First-principles data

r²SCAN+rVV10 run on clean InN(000-1) with a 2×2 In-adatom reconstruction, reaction SiH4(g) → SiH3* + H* (dissociative adsorption; SiH3 goes to the N rest atom and H to the In adatom) at an adatom and the nearest rest atom (bare In and bare N), 1.30 nm² cell finished: Bader charge of the reacting N atom at the transition state = -1.71 e, Bader charge of the reacting In atom at the transition state = 1.29 e, Bader charge of the reacting Si atom at the transition state = 2.82 e, Bader charge of the reacting H atom at the transition state = -0.66 e